Calculated properties

orthorhombic RuB2, (100)-oriented surface, 7.1 Å thick film by GGA-PBEsol => density of states within about 0.2 eV of the Fermi energy 0.295 states/eV per atom
LaTiGe2 in Cmcm, No. 63, (001)-oriented surface, 10.4 Å thick film by LDA => density of states within about 0.2 eV of the Fermi energy 1.031 states/eV per atom
NbVP2 in Imm2, No. 44, (010)-oriented surface, 8.2 Å thick film by GGA-PBE => density of states within about 0.2 eV of the Fermi energy 0.817 states/eV per atom
MnSnGe in P4/nmm, No. 129, (100)-oriented surface, 6.5 Å thick film by GGA-PBE (remark: not the ground state) => density of states within about 0.2 eV of the Fermi energy 0.643 states/eV per atom, near-EF spin polarization -25.35 %, largest local spin magnetic moment μ_spin 2.688 μB